| Compound | Case | Theory | Height of the nickel atom over the uppermost atoms of the pristine surface [Å] | off-centre displacement of the nickel atom [Å] | Ni–Si nearest-neighbour distance [Å] | Ni–Ti nearest-neighbour distance [Å] | q_Bader(Ni) [e] | Maximum atomic displacement d_max in the host [Å] |
|---|---|---|---|---|---|---|---|---|
| Ni_Ti in TiSi(210) (Si/Ti-terminated, site depth 3.1 Å) | axes b < c < a | rev-vdW-DF2 | -2.69 | 0.47 | 2.46 | 2.68 | -0.26 | 0.15 |